Crystal	Space group	Case	Functional	Remark	Result	measured
NaAg4Br5(100) slab	C2/m, monoclinic	d_slab = 12.0 Å	PBE	-	surface energy γ 0.14 J m⁻²	-
Te11Se	P1, triclinic	neutral vacancy on the Te sublattice (site 4 of 6), 36-atom simulation cell, Te-rich chemical potentials	PBEsol	-	defect formation enthalpy ΔHf 1.03 eV	-
alpha-quartz GeO2	P3221, trigonal	-	PBE	-	lattice constant a 5.089 Å; unit-cell parameter c 5.766 Å; calculated density 4.030 g cm⁻³; average distance from each atom to its closest neighbor 1.766 Å; minimum interatomic distance 1.766 Å	a = 4.99, c = 5.65 Å (α, quartz type (C8)), density = 4.25 g/cm³ (hexagonal, 298 K)
wolframite-type ScTaO4	P2/c	-	PBE	doubtful: it includes the strain energy of another functional's geometry	formation energy from the elements -3.23 eV atom⁻¹	-
InGaAlSb3	P3m1	(11-20) surface, 8.9 Å film	PBEsol	-	average distance from each atom to its closest neighbor 2.680 Å; film thickness measured between the outermost atomic centers 7.652 Å; minimum interatomic distance 2.630 Å	-
ordered NiSi0.75Ge0.25	Pm, monoclinic	-	PBEsol	doubtful: it includes the strain energy of another functional's geometry	NiGe–NiSi mixing energy (Pnma endmembers as reference) 7.064 meV atom⁻¹	-
ordered ZnS0.5Se0.5(11-20) slab	R3m, rhombohedral	d_slab = 7.8 Å	PBE+D3(BJ)	-	ionisation energy 5.84 eV	-
Y2LuScO6	R3, rhombohedral	-	MACE-MPA-0 (machine-learned potential)	-	compression modulus 146 GPa	-
In2SeS	P3m1	sheet, 3 layers	HSE06@PBE	doubtful	electron affinity χ 4.65 eV	-
K3NaIn4Te8	P422, tetragonal	-	PBEsol	-	effective mass of electrons 0.23 m₀	-
CoCu(001) slab	P2/m, monoclinic	d_slab = 18.2 Å	PBE	doubtful: it includes the strain energy of another functional's geometry	surface energy γ 2.03 J m⁻²	-
PtAu	P-6m2	-	WC	doubtful	density of electronic states g(E) within roughly 0.2 eV on either side of the Fermi level 0.503 states/eV per atom	-